Simulation summary

monoclinic Zn$_{3}$Au$_{2}$Ca [C2/m] by r2SCAN → imaginary part of the interband dielectric function at 3 eV 5.6, imaginary part of the interband dielectric function at 5 eV 4.5
trigonal ZnCuPt [P3m1] by r2SCAN → imaginary part of the interband dielectric function at 3 eV 8.6, imaginary part of the interband dielectric function at 5 eV 7.1
SrY4Au5 [P4/mmm] by r2SCAN → imaginary part of the interband dielectric function at 3 eV 7.6, imaginary part of the interband dielectric function at 5 eV 6.2
orthorhombic Ga$_{5}$InNi$_{2}$ [Immm] by r2SCAN → imaginary part of the interband dielectric function at 0.5 eV 65, imaginary part of the interband dielectric function at 0.75 eV 64, imaginary part of the interband dielectric function at 1 eV 53, imaginary part of the interband dielectric function at 1.25 eV 41, imaginary part of the interband dielectric function at 1.5 eV 33, imaginary part of the interband dielectric function at 2 eV 28
tetragonal SnGaIr$_{2}$La [P4/nmm] by r2SCAN → imaginary part of the interband dielectric function at 0.5 eV 46, imaginary part of the interband dielectric function at 0.75 eV 27, imaginary part of the interband dielectric function at 1 eV 18, imaginary part of the interband dielectric function at 1.25 eV 27, imaginary part of the interband dielectric function at 1.5 eV 24, imaginary part of the interband dielectric function at 2 eV 20
tetragonal Ga$_{4}$ZnRh [I4/mcm] by r2SCAN → imaginary part of the interband dielectric function at 3 eV 19, imaginary part of the interband dielectric function at 5 eV 7.9
tetragonal Co$_{2}$YSb$_{2}$ [I4/mmm] by r2SCAN → imaginary part of the interband dielectric function at 0.5 eV 21, imaginary part of the interband dielectric function at 0.75 eV 23, imaginary part of the interband dielectric function at 1 eV 21, imaginary part of the interband dielectric function at 1.25 eV 22, imaginary part of the interband dielectric function at 1.5 eV 18, imaginary part of the interband dielectric function at 2 eV 15
orthorhombic GaSrGe [Imm2] by r2SCAN → imaginary part of the interband dielectric function at 3 eV 13, imaginary part of the interband dielectric function at 5 eV 6.6
ZrIrPt2 [P4/mmm] by r2SCAN → imaginary part of the interband dielectric function at 3 eV 31, imaginary part of the interband dielectric function at 5 eV 11
cubic Co$_{4}$MnMo [F$\bar{4}$3m] by r2SCAN → imaginary part of the interband dielectric function at 3 eV 24, imaginary part of the interband dielectric function at 5 eV 8.7
triclinic Ag$_{2}$Cu$_{2}$Pd$_{5}$ [P$\bar{1}$] by r2SCAN → imaginary part of the interband dielectric function at 0.5 eV 77, imaginary part of the interband dielectric function at 0.75 eV 49, imaginary part of the interband dielectric function at 1 eV 43, imaginary part of the interband dielectric function at 1.25 eV 32, imaginary part of the interband dielectric function at 1.5 eV 25, imaginary part of the interband dielectric function at 2 eV 17
Y5Bi [Cmmm] by r2SCAN → imaginary part of the interband dielectric function at 0.5 eV 49, imaginary part of the interband dielectric function at 0.75 eV 43, imaginary part of the interband dielectric function at 1 eV 36, imaginary part of the interband dielectric function at 1.25 eV 27, imaginary part of the interband dielectric function at 1.5 eV 23, imaginary part of the interband dielectric function at 2 eV 14
hexagonal Sn$_{3}$RuCa$_{2}$ [P6$_{3}$/mmc] by r2SCAN → imaginary part of the interband dielectric function at 3 eV 16, imaginary part of the interband dielectric function at 5 eV 7.6
orthorhombic In$_{2}$Ag$_{10}$Sr [Fmmm] by r2SCAN → imaginary part of the interband dielectric function at 3 eV 3.4, imaginary part of the interband dielectric function at 5 eV 3.8
tetragonal NbTiSi$_{2}$Sb$_{2}$ [P4mm] by r2SCAN → imaginary part of the interband dielectric function at 3 eV 24, imaginary part of the interband dielectric function at 5 eV 17
hexagonal Cr$_{3}$Ta$_{2}$Ge [P6$_{3}$/mmc] by r2SCAN → imaginary part of the interband dielectric function at 0.5 eV 70, imaginary part of the interband dielectric function at 0.75 eV 46, imaginary part of the interband dielectric function at 1 eV 46, imaginary part of the interband dielectric function at 1.25 eV 47, imaginary part of the interband dielectric function at 1.5 eV 40, imaginary part of the interband dielectric function at 2 eV 33
tetragonal BiAg$_{2}$SbSe$_{4}$ [I$\bar{4}$m2] by r2SCAN → imaginary part of the interband dielectric function at 3 eV 17, imaginary part of the interband dielectric function at 5 eV 5.8
tetragonal CoLaCa$_{2}$Sr [P4/mmm] by r2SCAN → imaginary part of the interband dielectric function at 0.5 eV 41, imaginary part of the interband dielectric function at 0.75 eV 29, imaginary part of the interband dielectric function at 1 eV 27, imaginary part of the interband dielectric function at 1.25 eV 19, imaginary part of the interband dielectric function at 1.5 eV 14, imaginary part of the interband dielectric function at 2 eV 13
tetragonal CrMo$_{5}$V$_{4}$ [P4/mmm] by r2SCAN → imaginary part of the interband dielectric function at 3 eV 25, imaginary part of the interband dielectric function at 5 eV 15
CmIr2 [Fd-3m] by r2SCAN → imaginary part of the interband dielectric function at 3 eV 14, imaginary part of the interband dielectric function at 5 eV 9.2
tetragonal Ru$_{2}$HfSc [P4/mmm] by r2SCAN → imaginary part of the interband dielectric function at 0.5 eV 26, imaginary part of the interband dielectric function at 0.75 eV 13, imaginary part of the interband dielectric function at 1 eV 4.1, imaginary part of the interband dielectric function at 1.25 eV 4.3, imaginary part of the interband dielectric function at 1.5 eV 12, imaginary part of the interband dielectric function at 2 eV 19
cubic Yb$_{2}$C$_{3}$ [I$\bar{4}$3d] by r2SCAN → imaginary part of the interband dielectric function at 3 eV 1.9, imaginary part of the interband dielectric function at 5 eV 6.2
CeCu2In [Fm-3m] by r2SCAN → imaginary part of the interband dielectric function at 3 eV 11, imaginary part of the interband dielectric function at 5 eV 9.8
cubic IrCr$_{4}$Mo [F$\bar{4}$3m] by r2SCAN → imaginary part of the interband dielectric function at 3 eV 22, imaginary part of the interband dielectric function at 5 eV 14